Compound; Space group; System; Theory; Remark; Result; lab value
La3Mg3HfTaO12; Ia-3; -; HSE06; -; calculated smallest direct gap 5.98 eV; -
cubic perovskite O3PbZr; -; -; HSE06; -; "calculated smallest direct gap 3.48 eV; bandgap calculated with spin–orbit coupling (SOC) 3.10 eV; theoretical density 8.06 g/cm^3; signed distance to the hull of all other phases (positive above) 100 meV per atom"; density 7.9826 g/cm³ (cubic perovskite, 520 K, X-ray density from lattice constant)
alpha-NaVO3; C2/c; -; r2SCAN+U; -; total magnetic moment per atom 0.00 μ_B/atom; -
monoclinic HfS6Zn4; No. 10; -; HSE06; -; calculated E_g 1.17 eV; -
monoclinic Ca2Sb6Th3Y; No. 12; temperature: 1200; PET-MAD, by classical dynamics; -; linear thermal expansivity α averaged over 300–1200 K in MD with a foundation potential 11.3 10⁻⁶/K; -
orthorhombic Al2Ca2IrPd7; No. 47; interstitial B atom; revTPSS; in a cell of 24 atoms; "binding energy of a single interstitial B atom 3.06 eV; V(host + one B atom) − V(host) 7.1 Å3"; -
rhombohedral AuF6K; No. 148; (11-20) slab; HSE06, with the vacuum from r2SCAN+rVV10; -; "ionization potential from the HSE06 hybrid functional 10.76 eV; E_vac − E_CBM (HSE06, most stable face) 6.35 eV"; -
orthorhombic AlGe2Si3Zr3; No. 63; (021) slab; r²SCAN; -; E_vac − E_F 4.34 eV; -